* MgZnTiO₄ (space group #91): r2SCAN formation energy -2.8 eV/atom